First-principles data

formula; space group; case; theory; remark; ΔE_sub [eV]
PdAsS; P2₁3; sulfur-site bromine, 1 out of 8; HSE06; -; 0.77
Zr₂Ti₂VC₅; R3̄m; carbon-site phosphorus (next to 3 Ti and 3 Zr), 1 out of 20; LDA; doubtful: it includes the strain energy of another functional's geometry; 0.49
Si₅C; P2/m; carbon-site oxygen, 1 out of 4; MACE-MPA-0 (machine-learned potential); -; -1.48
TiGeSe6; P-1; Zr substituting for Ti, 1 in 4; rVV10; -; -0.65
Ba3AlO5; I4/mcm; Cd substituting for Al, 1 in 8; PBEsol; -; 7.52
Fe₁₃Co₂Ni; P4/mmm; cobalt-site palladium (site 1 of 2), 1 out of 4; PBEsol; -; 0.65
Ga₄Al₃Sb₇; R3; gallium-site zinc (site 2 of 2), 1 out of 8; PBEsol; -; 0.53
β-yttrium disilicate; -; silicon-site zinc, 1 out of 6; PBEsol; -; 9.35